Computed values

[r²SCAN on HSE06 geometries] α-Al2O3, (Mg_Al + C_Al) complex, charge -1, spin 1/2, about C1 symmetry, nucleus: O with 1 C at 1.41 Å and 3 Al at 1.95 to 2.13 Å, 1.41 Å from the atom with the most spin: quadrupolar coupling constant χ of oxygen-17 = -8.82 MHz, Voronoi spin population of the atom = 0.051 electrons
[r²SCAN+rVV10] porous organosilica glass (SiCOH) with Me/Si = 2/3 (simulation cell: Si27C18O45H54), reaction Si-CH3 + H2S → Si-SH + CH4 of one molecule with one Si-CH3 bond, one representative 1.84 Å Si–C bond, first shell of attacked Si: 3 O + 1 C, of leaving C: 3 H + 1 Si at 110°, 111° and 111° from the bond, values at the reaction saddle point (remark: the glass is a bond-switching model): wavenumber of the imaginary mode with the remaining glass immobilised = 637 cm-1, d(Si–C) between the attacked and leaving atoms = 2.15 Å, distance between the attacked Si and the S of the molecule = 2.57 Å, S(molecule)–H(transferred) distance = 1.82 Å, separation between the departing carbon and the hydrogen being transferred = 1.27 Å
[ωB97M-V//ωB97X-D3(BJ)] the gas-phase dissociation Nb(SiMe3)F4⁻ → Nb(SiMe3)F3 + F⁻ (remark: not checked against measurements): dissociation energy D_0 = 3.83 eV
[r²SCAN+rVV10] bare Co(0001), gain peak (mostly the symmetric C-H stretch of CH2 bonded to C and S) in the infrared difference spectrum (after less before, reacting groups only, field normal to the surface, 20 cm-1 line width) of the step EtSH → SEt* + H* (EtSH dissociates at a bond to H), 0.8 nm² cell (remark: not checked against measurements; the product may have lower forms): IR band strength gained per cell, quoted for a single line with the same peak height = 2.1 km/mol